Compound	Space group	Method	Valence-band spin splitting [meV]	Valence-band spin-splitting constant [eV Å]	Conduction band spin-splitting energy [meV]	Conduction band spin splitting parameter αc [eV Å]
CuPS3	P42/mnm	r²SCAN + SOC	0.00	0.00	0.00	0.00
In(NH3)(NH2)F2	P21/c	r²SCAN + SOC	0.00	0.00	0.00	0.00